When molybdenum monoarsenide (MoAs) (P6̄m2, hexagonal) is calculated with PET-OMat-S (machine-learned potential), the highest Γ-point phonon frequency of the simulation cell is 288.5 cm^-1. We ran DFT-PBEsol on intermetallic Ti₃Au (P4/mmm, tetragonal) and found that its Debye characteristic temperature from elastic data is 312.6 K. When intermetallic RhCdAuZn₃ (I4/mmm, tetragonal) is calculated with PET-OMat-S (machine-learned potential), the aggregate shear-wave velocity VS is 1.639 km/s and the Debye characteristic temperature from elastic data is 218.1 K. When intermetallic TaRuAl (Imma, orthorhombic) is calculated with r2SCAN+rVV10, the average volume per atom is 15 Å3/atom. We ran hybrid DFT (HSE06) on YCo2Sn (Fm-3m) and found that its calculated band-gap energy is 0.0 eV. We ran DFT (r2SCAN) on intermetallic YRhInAl₄ (P4/mmm, tetragonal) and found that its intrinsic resistivity at 300 K is 12 μΩ-cm. When the gallium bismuth oxide GaBiO₄ (Cmmm, orthorhombic) (+6.75% shear, axes [100] and [001]) is calculated with DFT (r2SCAN), the elastic strain energy is 10.76 meV/atom and the shear stress τ is 4.368 GPa. We ran PET-OMat-S (machine-learned potential) on ZnNiP (I4/mmm) and found that its average volume per atom is 13 Å3/atom. When intermetallic LaPt₂Sn (R3̄m, rhombohedral) is calculated with DFT (r2SCAN) (remark: doubtful), the Fermi velocity averaged over the Fermi surface is 6.729 10⁵ m/s. We ran DFT (r2SCAN) on MoSi2C3 (P3m1) and found that its lowest optical-branch frequency at the BZ center (negative for an imaginary mode) is 131.4 cm^-1. We ran AM05 on intermetallic ScZrMn₄ (F4̄3m, cubic) and found that its magnetic moment per atom is 0.3 μ_B/atom. We ran DFT (r2SCAN) on Al₂NP (R3m, rhombohedral) (under biaxial strain of -4.5% in the (0001) plane) and found that its elastic strain energy is 50.62 meV/atom and its half-trace of the in-plane stress tensor (compression negative) is -12.38 GPa. We ran rVV10 on 3R-niobium(IV) selenide and found that its electronic density of states near the Fermi level (within about 0.4 eV) is 0.757 states/eV per atom and its highest Γ-point phonon frequency of the simulation cell is 266.2 cm^-1. When Sn₄PbSeTe₄ (I4mm, tetragonal) is calculated with DFT (r2SCAN) (remark: doubtful: the gap is so narrow that the bands may be inverted), the hole effective mass mh* harmonically averaged over directions is 0.093 m0. We ran DFT (r2SCAN) on intermetallic CaLaRh₂ (P4/mmm, tetragonal) and found that its basal-plane ρe-ph at 300 K is 15.88 μΩ-cm, its c-axis ρe-ph at 300 K is 12.98 μΩ-cm, its EPC constant λ is 0.314 and its mean free path of electrons at 300 K is 9.587 nm. When the sodium silver iodide Na₄AgI₅ (Immm, orthorhombic) is calculated with DFT-PBEsol (remark: without LO-TO splitting), the top zone-centre optical mode is 165 cm^-1.